| formula | symmetry | case | theory | ΔE vs. the undeformed cell [meV per atom] | average in-plane normal stress (+ tensile, − compressive) [GPa] |
|---|---|---|---|---|---|
| α-lithium aluminium oxide | #166 | biaxially strained by -0.8% in the (11-20) plane | r2SCAN meta-GGA | 1.483 | -3.106 |